According to optB88-vdW, Nb₂ZnCdS₇ [C2, #5] has a m_h* (harmonic average over directions) of 0.514 m_e.
At the r²SCAN level, K₂TeOF₄ [Cmcm, #63] (pressure: 1.5 GPa) (remark: doubtful) shows a m_h* (harmonic average over directions) of 6.098 m_e.